{"formula": "ThGaAl", "sg": "P-6m2, hexagonal", "xc": "DFT (r2SCAN)", "magnetic moment per atom [μ_B/atom]": 0.00}
{"formula": "CrZrOF5", "sg": "P1, triclinic", "xc": "r²SCAN+U", "formation energy from the elements [eV per atom]": -3.47}
{"formula": "NiPb6", "sg": "I4/mmm", "case": "no spin", "xc": "DFT (r2SCAN)", "crystal density [g/cm^3]": 10.72, "energy of cohesion [eV per atom]": 3.02, "total DOS at the Fermi energy [per eV per atom]": 0.54}
{"formula": "Bi4GeTe7", "sg": "P-3m1, trigonal", "xc": "r²SCAN+rVV10", "remark": "the crystal is unstable", "−ΔE_rxn for O2 uptake [eV per molecule]": 6.12}